Simulation summary

| Formula | Symmetry | Case | Functional | Result |
|---|---|---|---|---|
| monoclinic PtSnSe₄ | C2/m | 2D sheet, 2-layer | r²SCAN+rVV10 | cleaving energy 0.30 J m-2 |
| orthorhombic AlInO₃ | Pnma | (100) facet, 5.2 Å thin film | TASK | ionization potential (IP) 6.30 eV |